Calculated properties

Within r2SCAN on HSE06 geometries, an interstitial boron atom (Bᵢ) in baddeleyite-type HfO₂ (charge +2, spin 1/2, about C1 symmetry, nucleus: O with 1 B at 1.44 Å and 3 Hf at 2.20 to 2.31 Å, 1.44 Å from the atom with the most spin) (remark: this charge is never the stable one; in a test radical the isotropic part was over 25% off the all-electron value) is found to have an a_iso(¹⁷O) of -21.6 MHz and an electron–nuclear dipolar coupling constant T for ¹⁷O (A∥ = A_iso + 2T) of -6.04 MHz.
The nitrogen–fluorine complex (N_O–Fᵢ) in low quartz (SiO₂) (charge -1, spin 1/2, about C1 symmetry, nucleus: O with 2 Si at 1.59 to 1.72 Å, 2.5 Å from the atom with the most spin) was studied in DD-PBE0 on HSE06 geometries, where its a_iso(¹⁷O) equals -11.2 MHz, its electron–nuclear dipolar coupling constant T for ¹⁷O (A∥ = A_iso + 2T) equals -3.32 MHz, its ¹⁷O quadrupole coupling constant equals -5.18 MHz and its N↑ − N↓ in the atom's Voronoi cell equals 0.017 electrons.
Within DD-PBE0 on HSE06 geometries, interstitial Fe in α-Al2O3 (R-3c) (charge +1, spin 3/2, about Ci symmetry, nucleus: O with 4 Al at 1.88 to 2.04 Å and 1 Fe at 2.06 Å, 2.06 Å from the atom with the most spin, mean of 4 alike) is found to have an a_iso(¹⁷O) of -12.8 MHz, an electron–nuclear dipolar coupling constant T for ¹⁷O (A∥ = A_iso + 2T) of -2.32 MHz, a ¹⁷O quadrupole coupling constant of 1.62 MHz and a N↑ − N↓ in the atom's Voronoi cell of 0.039 electrons.
A substitutional silver impurity at the zinc site (Ag_Zn) in wurtzite ZnO (No. 186) (charge 0, spin 1/2, about C3v symmetry, nucleus: O with 4 Zn at 1.97 Å, 4.96 Å from the atom with the most spin, mean of 3 alike) was studied in DD-PBE0 on HSE06 geometries, where its a_iso(¹⁷O) equals -2.22 MHz, its electron–nuclear dipolar coupling constant T for ¹⁷O (A∥ = A_iso + 2T) equals -1.78 MHz, its ¹⁷O quadrupole coupling constant equals -0.12 MHz and its N↑ − N↓ in the atom's Voronoi cell equals 0.009 electrons.